Crystal, Symmetry, Functional, Bulk modulus [GPa]
AlMg2N4Sb, Pmn2_1, r2SCAN, 147
ZrNiP2, P4/nmm, r2SCAN, 162
strontium dialuminate, C2/c, r2SCAN, 114
ordered Ga0.25Al0.75N, Pm, r2SCAN, 207
BaC2O6Zn, R-3, r2SCAN+rVV10, 83
ordered Ga0.2Al0.8Sb, Imm2, r2SCAN+rVV10, 57
Cr-Al compound Cr3Al, R-3m, r2SCAN, 112
GeSc2Te4, C2/m, r2SCAN, 37
AgSbTe, Pnma, r2SCAN+rVV10, 41
CuCd2InSe4, I-42m, r2SCAN, 56
bismuth copper oxide (Bi3CuO6), P2/m, r2SCAN+U, 93
mercury(II) tellurite, P-1, r2SCAN, 32
iron germanide (Fe9Ge), C2/m, r2SCAN, 174
Mn-Co-Al compound Mn2Co2Al7, C2/m, r2SCAN, 122
barium vanadium oxide (Ba3VO5), I4/mcm, r2SCAN+U, 77
copper zinc vanadium oxide (CuZn2V2O8), P-1, r2SCAN+U+rVV10, 86
AlBBaO4, P-6, r2SCAN+rVV10, 134
Mg2Ta2O7, P21/c, r2SCAN, 143
titanium vanadium carbide (Ti2V2C3), R-3m, PBEsol, 244
yttrium molybdenum oxide (YMoO3), Pnma, r2SCAN+U, 186
tungsten nickel boride (W3NiB3), Cmcm, r2SCAN, 352
NaBa3SbO6, R-3c, r2SCAN, 90
LiUO2(PO4)·4H2O, P4/n, r2SCAN+rVV10, 35
Magnéli phase V5O9, P-1, r2SCAN, 213
BiClO2Ra, Cmcm, r2SCAN+rVV10, 44
titanium tungsten phosphide (TiWP2), Imm2, r2SCAN, 196
erbium cobalt germanide (Er3Co2Ge4), C2/m, r2SCAN, 103
yttrium oxide (Y3O), R-3c, r2SCAN, 71
YZr2N, Cmmm, r2SCAN, 100
lithium strontium tin telluride (Li2SrSnTe4), I-42m, r2SCAN+rVV10, 28
copper iron sulfide (Cu3FeS8), R-3, r2SCAN+rVV10, 107
AsIZn2, I-42d, r2SCAN, 40